Crystal  Symmetry  Case  Method  Remark  Result
Zn3Si2GeP6  C2  -  hybrid DFT (HSE06)  -  mean atomic volume 19.4 A^3/atom
Cu2Sb-type MnAlGe  P4/nmm  Pb substituting for Ge, 1 in 8  hybrid DFT (HSE06)  -  DOS within ~0.4 eV of EF 0.296 states/eV per atom; spin polarization near the Fermi level -14.80 %; net magnetic moment of the simulation cell (spin only) 29.14 Bohr magnetons; largest atomic spin magnetic moment 3.954 Bohr magnetons
NbW3S5Te3  P3m1, No. 156  nitrogen incorporated on the sulfur sublattice (site 3 of 5), 1 of 15 replaced  HSE06+D3(BJ)  doubtful: the cell isn't fully relaxed  DOS within ~0.4 eV of EF 0.316 states/eV per atom
YAgSnTe3  P2_1/m, No. 11  neutral tellurium vacancy (next to 2 Sn and 3 Y), 24-site supercell  DFT (r2SCAN)  -  average outward displacement of the defect's nearest neighbors -0.238 Å; maximum host-atom displacement 1.022 Å
(100) GaBiO4 surface  Cmmm, No. 65  thickness t = 9.9 Å  v2-sregTM  -  work function 7.08 eV
MgZn5O6  P2, No. 3  copper incorporated on the zinc sublattice (site 1 of 3), 1 of 10 replaced  DFT (r2SCAN)  -  net magnetic moment of the simulation cell (spin only) 1 Bohr magnetons; largest atomic spin magnetic moment 0.656 Bohr magnetons
ScSbTe3  Pnma, No. 62  yttrium incorporated on the scandium sublattice, Y doping level: 12.5%  hybrid DFT (HSE06)  doubtful: differences from other cells or methods may come from unequal k-meshes, smearings or other settings  calculated largest energy gap near the Fermi level 1.141 eV; calculated ε(lowest unoccupied) − ε(highest occupied) 1.141 eV
Ti5O  C2/c, No. 15  neutral oxygen self-interstitial, 36-atom cell, Ti-rich growth conditions  hybrid DFT (HSE06)  doubtful: it includes the strain energy of another functional's geometry  E_form 0.34 eV